DFT results

## unsupported (111) nanosheet comprising 6 cationic layers of m-ZrO2 (P21/c), bare, doped with 2 Al for Zr and 1 O vacancy per 49 Å² cell, dopants in the second cation layer
r2SCAN on r2SCAN+rVV10 geometries results
remark: not checked against measurements
solution energy (taking up corundum and giving off monoclinic ZrO2): 1.045 eV per Al
change on doping in the vacuum-level step (face near the dopants minus far face): -0.16 eV